DFT results

With ωB97M-V/SMD//B3LYP-D4 with 12 explicit outer waters, we obtain for the aqueous species HI (singlet) (remark: a species often fell apart among outer waters) an average summed intrinsic atomic orbital charge of the outer-sphere waters of 0.00 e.

Calculations on the singly charged C₂H₈NO cation in the aqueous phase (singlet, protonated at alcohol O and amine N; ligand, in any protonation state: ethanolamine) with ωB97M-V/SMD//B3LYP-D4 with 12 explicit outer waters yield an average summed intrinsic atomic orbital charge of the outer-sphere waters of 0.12 e.

With ωB97M-V/SMD//B3LYP-D4 with 12 explicit outer waters, we obtain for C₆H₄O₂²⁻ in aqueous solution (singlet; ligand, in any protonation state: catecholate) an average summed intrinsic atomic orbital charge of the outer-sphere waters of -0.67 e.

With ωB97M-V/SMD//B3LYP-D4 with 12 explicit outer waters, we obtain for the aqueous species NH₃ (singlet) an average summed intrinsic atomic orbital charge of the outer-sphere waters of -0.11 e.

Calculations on aqueous C3H10N2 (singlet; ligand, in any protonation state: 1,3-diaminopropane) with ωB97M-V/SMD//B3LYP-D4 with 12 explicit outer waters yield an average summed intrinsic atomic orbital charge of the outer-sphere waters of -0.24 e.

With ωB97M-V/SMD//B3LYP-D4 with 12 explicit outer waters, we obtain for aqueous C3H12N2²⁺ (singlet, protonated at amine N ×2; ligand, in any protonation state: 1,3-diaminopropane) (remark: a structure keeps a stray imaginary mode) an average summed intrinsic atomic orbital charge of the outer-sphere waters of 0.32 e.

Calculations on aqueous-phase [Mo(H₂O)₆]3+ (six-coordinate octahedral, total spin 3/2) with ωB97M-V/SMD//B3LYP-D4 with 12 explicit outer waters yield an average summed intrinsic atomic orbital charge of the outer-sphere waters of 0.92 e.

Calculations on aqueous-phase [Co(OH)₄(H₂O)₂]− (six-coordinate octahedral, total spin 0) with ωB97M-V/SMD//B3LYP-D4 with 12 explicit outer waters yield an average summed intrinsic atomic orbital charge of the outer-sphere waters of -0.55 e.

Calculations on [Zr(OH)₄(H₂O)₂] in water (six-coordinate octahedral, total spin 0) with ωB97M-V/SMD//B3LYP-D4 with 12 explicit outer waters yield an average summed intrinsic atomic orbital charge of the outer-sphere waters of 0.02 e.

Calculations on the aqueous [RuO₂(OH)(H₂O)₂]⁺ ion (trigonal bipyramid, spin singlet) with ωB97M-V/SMD//B3LYP-D4 with 12 explicit outer waters (remark: a closed shell was kept, though an open one is lower) yield an average summed intrinsic atomic orbital charge of the outer-sphere waters of 0.46 e.

Calculations on the aqueous [MoO(OH)₅]²⁻ ion (octahedral structure, 2S + 1 = 2) with ωB97M-V/SMD//B3LYP-D4 with 12 explicit outer waters yield an average summed intrinsic atomic orbital charge of the outer-sphere waters of -0.71 e.

With ωB97M-V/SMD//B3LYP-D4 with 12 explicit outer waters, we obtain for aqueous [Ir(OH)2(H2O)4]⁺ (octahedral, singlet) an average summed intrinsic atomic orbital charge of the outer-sphere waters of 0.22 e.

With ωB97M-V/SMD//B3LYP-D4 with 12 explicit outer waters, we obtain for aqueous-phase [Sb(OH)₄]− (sawhorse structure, 2S + 1 = 1) an average summed intrinsic atomic orbital charge of the outer-sphere waters of -0.46 e.

Calculations on the aqueous species C₄H₄O₄ (singlet, protonated at carboxyl O ×2; ligand, in any protonation state: maleate) with ωB97M-V/SMD//B3LYP-D4 with 12 explicit outer waters yield an average summed intrinsic atomic orbital charge of the outer-sphere waters of 0.13 e.

With ωB97M-V/SMD//B3LYP-D4 with 12 explicit outer waters, we obtain for aqueous-phase [V(H₂O)₆]2+ (six-coordinate octahedral, total spin 3/2) an average summed intrinsic atomic orbital charge of the outer-sphere waters of 0.56 e.

Calculations on aqueous-phase [Zr(OH)₅(H₂O)]− (six-coordinate octahedral, total spin 0) with ωB97M-V/SMD//B3LYP-D4 with 12 explicit outer waters yield an average summed intrinsic atomic orbital charge of the outer-sphere waters of -0.36 e.

With ωB97M-V/SMD//B3LYP-D4 with 12 explicit outer waters, we obtain for aqueous-phase [Au(OH)₄]− (four-coordinate square planar, total spin 0) an average summed intrinsic atomic orbital charge of the outer-sphere waters of -0.42 e.

Calculations on the aqueous [Ti(OH)₃(H₂O)₃]⁺ ion (six-coordinate octahedral, total spin 0) with ωB97M-V/SMD//B3LYP-D4 with 12 explicit outer waters yield an average summed intrinsic atomic orbital charge of the outer-sphere waters of 0.43 e.

With ωB97M-V/SMD//B3LYP-D4 with 12 explicit outer waters, we obtain for the aqueous species HNCS (singlet, protonated at N; ligand, in any protonation state: thiocyanate) (remark: a structure keeps a stray imaginary mode) an average summed intrinsic atomic orbital charge of the outer-sphere waters of 0.15 e.

With ωB97M-V/SMD//B3LYP-D4 with 12 explicit outer waters, we obtain for aqueous [Pt(H2O)4]²⁺ (square planar, singlet) an average summed intrinsic atomic orbital charge of the outer-sphere waters of 0.75 e.

With ωB97M-V/SMD//B3LYP-D4 with 12 explicit outer waters, we obtain for aqueous C6H7NO6²⁻ (singlet, protonated at amine N; ligand, in any protonation state: nitrilotriacetate) an average summed intrinsic atomic orbital charge of the outer-sphere waters of -0.70 e.

Calculations on the singly charged C₂H₄N₃ cation in the aqueous phase (singlet, protonated at ring N ×2; ligand, in any protonation state: 1,2,3-triazole) with ωB97M-V/SMD//B3LYP-D4 with 12 explicit outer waters yield an average summed intrinsic atomic orbital charge of the outer-sphere waters of 0.20 e.

With ωB97M-V/SMD//B3LYP-D4 with 12 explicit outer waters, we obtain for aqueous HP2O7³⁻ (singlet, protonated at phosphoryl O; ligand, in any protonation state: pyrophosphate) an average summed intrinsic atomic orbital charge of the outer-sphere waters of -0.77 e.

With ωB97M-V/SMD//B3LYP-D4 with 12 explicit outer waters, we obtain for the singly charged C₆H₁₄NO₄ cation in the aqueous phase (singlet, protonated at alcohol O ×2, amine N and carboxyl O; ligand, in any protonation state: bicinate) an average summed intrinsic atomic orbital charge of the outer-sphere waters of 0.11 e.